Calculations on gaseous Si(iBu)F3⁻ (doublet, anion of: trifluoro(isobutyl)silane) with ωB97X-D3(BJ) (remark: the ion is at best metastable) yield a lowest integrated spin density on a single F atom (Hirshfeld partitioning) of 0.03 and a highest Hirshfeld atomic spin density on any F atom of 0.10.

Calculations on gaseous ReOF5⁺ (doublet, cation of: pentafluorooxorhenium) with ωB97X-D3(BJ) yield a lowest integrated spin density on a single F atom (Hirshfeld partitioning) of 0.00 and a highest Hirshfeld atomic spin density on any F atom of 0.99.

With ωB97X-D3(BJ), we obtain for gaseous IrOF3⁻ (quartet, anion of: trifluorooxoiridium) (remark: a ground state's spin is unsure) a lowest integrated spin density on a single F atom (Hirshfeld partitioning) of 0.09 and a highest Hirshfeld atomic spin density on any F atom of 0.12.

With ωB97X-D3(BJ), we obtain for gaseous SeOF3 (name: trifluorooxoselenium) a lowest integrated spin density on a single F atom (Hirshfeld partitioning) of 0.03 and a highest Hirshfeld atomic spin density on any F atom of 0.23.

Calculations on gaseous Ta(SiMe3)F4⁻ (doublet, anion of: tetrafluoro(trimethylsilyl)tantalum) with ωB97X-D3(BJ) yield a lowest integrated spin density on a single F atom (Hirshfeld partitioning) of 0.03 and a highest Hirshfeld atomic spin density on any F atom of 0.05.

With ωB97X-D3(BJ), we obtain for gaseous RuOF3 (name: trifluorooxoruthenium) a lowest integrated spin density on a single F atom (Hirshfeld partitioning) of 0.03 and a highest Hirshfeld atomic spin density on any F atom of 0.06.